Calculated properties

We ran HSE06 hybrid DFT on a magnesium interstitial in zircon-type ZrSiO4 (remark: this charge state isn't settled) and found that its distance from the Mg atom to its nearest neighbour, O (charge -1) is 1.88 Å.